Q: What does r2SCAN with a full core hole give for an O atom (neighbours Ga at 1.93 Å (which has 4 O), Zn at 2.01 Å (5 O), Zn at 2.06 Å (4 O), In at 2.23 Å (6 O); 3.59 Å from the defect) at an O vacancy (charge +2; the missing O was bonded to 1 In and 3 Zn; nearest metals Zn at 2.0 Å, In at 2.2 Å, Zn at 2.4 Å, Zn at 2.7 Å and Zn at 3.3 Å) in amorphous InGaZnO4 (a-InGaZnO4) (1 eV line broadening, absolute energy scale set by the measured peak of ZnO) (remark: such values missed their lab check; a learned potential made the glass; includes a lasting rearrangement of the glass)?
A: The O K-edge onset energy (σ = 0.25 Mb) is 532.25 eV, the centre of gravity of the oxygen K-edge X-ray absorption spectrum over 528–548 eV is 538.45 eV, the position of the 1st of 4 absorption peaks at the O K edge is 534.1 eV, the O K-edge absorption peak energy (2nd of 4 peaks) is 537.8 eV, the energy position of peak 3 of 4 in the O K-edge absorption spectrum is 540.6 eV and the O K-edge XANES peak energy (peak 4 of 4) is 543.6 eV.

Q: What does r2SCAN with half a core hole give for an O atom (neighbours Zn at 1.91 Å (which has 3 O), Ga at 1.93 Å (4 O), Zn at 1.99 Å (4 O), Zn at 2.17 Å (4 O); 2.67 Å from the defect) at an O vacancy (charge 0; the missing O was bonded to 1 Ga and 3 Zn; nearest metals Zn at 1.5 Å, Ga at 1.5 Å, Zn at 2.0 Å, Zn at 2.3 Å and Zn at 3.4 Å) in amorphous In-Ga-Zn-O (In:Ga:Zn = 1:3:6) (1 eV line broadening, absolute energy scale set by the measured peak of ZnO) (remark: such values missed their lab check; a learned potential made the glass)?
A: The O K-edge onset energy (σ = 0.25 Mb) is 531.94 eV, the centre of gravity of the oxygen K-edge X-ray absorption spectrum over 528–548 eV is 538.86 eV, the position of the 1st of 5 absorption peaks at the O K edge is 533.3 eV, the O K-edge absorption peak energy (2nd of 5 peaks) is 535.5 eV, the energy position of peak 3 of 5 in the O K-edge absorption spectrum is 536.9 eV and the O K-edge XANES peak energy (peak 4 of 5) is 538.7 eV.

Task: estimate the r2SCAN with a full core hole result for an O atom (neighbours Zn at 1.91 Å (which has 4 O), Zn at 1.98 Å (4 O), In at 2.10 Å (4 O); 1.74 Å from the defect) at an O vacancy (charge +2; the missing O was bonded to 2 In and 2 Zn; nearest metals In at 2.2 Å, Zn at 2.2 Å, Zn at 2.2 Å, In at 2.3 Å and Zn at 3.6 Å) in amorphous In-Ga-Zn-O (In:Ga:Zn = 5:1:6) (1 eV line broadening, absolute energy scale set by the measured peak of ZnO) (remark: such values missed their lab check; a learned potential made the glass; includes a lasting rearrangement of the glass).
Answer: O K-edge onset energy (σ = 0.25 Mb) 531.32 eV, centre of gravity of the oxygen K-edge X-ray absorption spectrum over 528–548 eV 538.37 eV, position of the 1st of 4 absorption peaks at the O K edge 533.1 eV, O K-edge absorption peak energy (2nd of 4 peaks) 539.8 eV, energy position of peak 3 of 4 in the O K-edge absorption spectrum 541.7 eV and O K-edge XANES peak energy (peak 4 of 4) 544.6 eV

Q: What does LAK with a full core hole on r2SCAN geometries give for an O atom (neighbours Zn at 2.05 Å (which has 4 O), Zn at 2.05 Å (4 O), Zn at 2.13 Å (3 O), In at 2.16 Å (5 O); 1.91 Å from the defect) at an O vacancy (charge 0; the missing O was bonded to 1 In and 3 Zn; nearest metals Zn at 1.4 Å, Zn at 1.8 Å, In at 2.0 Å, Zn at 2.5 Å and Zn at 3.1 Å) in non-crystalline In-Zn oxide of metal composition In:Zn = 1:3 (1 eV line broadening, absolute energy scale set by the measured peak of ZnO) (remark: such values missed their lab check; a learned potential made the glass; the structure isn't a minimum in HSE06)?
A: The O K-edge onset energy (σ = 0.25 Mb) is 530.97 eV, the centre of gravity of the oxygen K-edge X-ray absorption spectrum over 528–548 eV is 538.19 eV, the position of the 1st of 2 absorption peaks at the O K edge is 535.0 eV and the O K-edge absorption peak energy (2nd of 2 peaks) is 546.2 eV.

Q: What does LAK with a full core hole on r2SCAN geometries give for an O atom (neighbours Ga at 1.91 Å (which has 5 O), Ga at 2.08 Å (5 O), In at 2.18 Å (6 O), In at 2.19 Å (6 O)) in amorphous In-Ga-Zn-O (In:Ga:Zn = 3:1:1) (no defects, quench #1, broadening = 1 eV, energy calibrated to expt. ZnO peak) (remark: such values missed their lab check; a learned potential made the glass)?
A: The O K-edge onset energy (σ = 0.25 Mb) is 532.59 eV, the centre of gravity of the oxygen K-edge X-ray absorption spectrum over 528–548 eV is 538.49 eV, the position of the 1st of 2 absorption peaks at the O K edge is 534.5 eV and the O K-edge absorption peak energy (2nd of 2 peaks) is 539.0 eV.

Q: What does LAK with a full core hole on r2SCAN geometries give for an O atom (neighbours Ga at 1.85 Å (which has 4 O), In at 2.19 Å (5 O), In at 2.21 Å (6 O), In at 2.34 Å (5 O)) in amorphous In-Ga oxide (In:Ga = 3:1) (defect-free, quenched sample 3, 1 eV broadening, energy scale calibrated to ZnO's measured peak) (remark: such values missed their lab check; a learned potential made the glass)?
A: The O K-edge onset energy (σ = 0.25 Mb) is 532.09 eV, the centre of gravity of the oxygen K-edge X-ray absorption spectrum over 528–548 eV is 538.34 eV, the position of the 1st of 2 absorption peaks at the O K edge is 533.9 eV and the O K-edge absorption peak energy (2nd of 2 peaks) is 538.4 eV.

Task: estimate the r2SCAN with half a core hole result for an O atom (neighbours In at 2.08 Å (which has 5 O), In at 2.13 Å (6 O), In at 2.16 Å (5 O); 2.86 Å from the defect) at an O vacancy (charge 0; the missing O was bonded to 2 In and 2 Zn; nearest metals Zn at 1.6 Å, Zn at 1.9 Å, In at 2.1 Å, In at 2.5 Å and Ga at 3.4 Å) in amorphous In-Ga-Zn-O (In:Ga:Zn = 2:1:1) (1 eV line broadening, absolute energy scale set by the measured peak of ZnO) (remark: such values missed their lab check; a learned potential made the glass).
Answer: O K-edge onset energy (σ = 0.25 Mb) 530.99 eV, centre of gravity of the oxygen K-edge X-ray absorption spectrum over 528–548 eV 538.37 eV, position of the 1st of 3 absorption peaks at the O K edge 533.5 eV, O K-edge absorption peak energy (2nd of 3 peaks) 536.1 eV and energy position of peak 3 of 3 in the O K-edge absorption spectrum 540.0 eV

Task: estimate the LAK with a full core hole on r2SCAN geometries result for an O atom (of a hydroxyl; neighbours In at 2.21 Å (which has 6 O), In at 2.25 Å (5 O); H at 0.977 Å; 0.98 Å from the defect) at interstitial H (charge +1; as a hydroxyl; nearest metals Ga at 2.4 Å, In at 2.6 Å, In at 2.7 Å, In at 2.9 Å and In at 3.0 Å) in amorphous In-Ga-Zn oxide (In:Ga:Zn = 1:2:1) (1 eV broadening, energy scale calibrated to ZnO's measured peak) (remark: such values missed their lab check; a learned potential made the glass).
Answer: O K-edge onset energy (σ = 0.25 Mb) 533.16 eV, centre of gravity of the oxygen K-edge X-ray absorption spectrum over 528–548 eV 539.14 eV, position of the 1st of 2 absorption peaks at the O K edge 534.8 eV and O K-edge absorption peak energy (2nd of 2 peaks) 538.7 eV

Task: estimate the r2SCAN with half a core hole result for an O atom (neighbours Ga at 1.90 Å (which has 4 O), Zn at 1.96 Å (3 O), Zn at 2.08 Å (4 O), In at 2.26 Å (5 O); 2.98 Å from the defect) at an O vacancy (charge +2; the missing O was bonded to 1 In and 2 Zn; nearest metals Zn at 2.2 Å, In at 2.6 Å, Zn at 2.9 Å, Zn at 3.2 Å and In at 3.2 Å) in amorphous In-Ga-Zn-O (In:Ga:Zn = 3:1:2) (1 eV line broadening, absolute energy scale set by the measured peak of ZnO) (remark: such values missed their lab check; a learned potential made the glass).
Answer: O K-edge onset energy (σ = 0.25 Mb) 532.43 eV, centre of gravity of the oxygen K-edge X-ray absorption spectrum over 528–548 eV 538.55 eV, position of the 1st of 2 absorption peaks at the O K edge 534.6 eV and O K-edge absorption peak energy (2nd of 2 peaks) 537.1 eV

Q: What does LAK with a full core hole on r2SCAN geometries give for an O atom (neighbours Ga at 1.81 Å (which has 4 O), Zn at 1.94 Å (4 O), Ga at 1.98 Å (4 O); 2.94 Å from the defect) at an O vacancy (charge 0; the missing O was bonded to 1 In, 1 Ga and 2 Zn; nearest metals Ga at 1.6 Å, Zn at 1.7 Å, In at 2.4 Å, Zn at 2.6 Å and Zn at 3.3 Å) in amorphous In-Ga-Zn-O (In:Ga:Zn = 1:1:4) (1 eV line broadening, absolute energy scale set by the measured peak of ZnO) (remark: such values missed their lab check; a learned potential made the glass)?
A: The O K-edge onset energy (σ = 0.25 Mb) is 531.86 eV, the centre of gravity of the oxygen K-edge X-ray absorption spectrum over 528–548 eV is 538.81 eV, the position of the 1st of 3 absorption peaks at the O K edge is 533.8 eV, the O K-edge absorption peak energy (2nd of 3 peaks) is 537.3 eV and the energy position of peak 3 of 3 in the O K-edge absorption spectrum is 545.6 eV.

Q: What does r2SCAN with half a core hole give for an O atom (neighbours Ga at 1.85 Å (which has 5 O), In at 2.02 Å (6 O), In at 2.22 Å (6 O)) in non-crystalline In-Ga oxide of metal composition In:Ga = 1:1 (no defects, quench #2, broadening = 1 eV, energy calibrated to expt. ZnO peak) (remark: such values missed their lab check; a learned potential made the glass)?
A: The O K-edge onset energy (σ = 0.25 Mb) is 531.52 eV, the centre of gravity of the oxygen K-edge X-ray absorption spectrum over 528–548 eV is 538.98 eV, the position of the 1st of 5 absorption peaks at the O K edge is 532.8 eV, the O K-edge absorption peak energy (2nd of 5 peaks) is 534.7 eV, the energy position of peak 3 of 5 in the O K-edge absorption spectrum is 538.7 eV and the O K-edge XANES peak energy (peak 4 of 5) is 541.6 eV.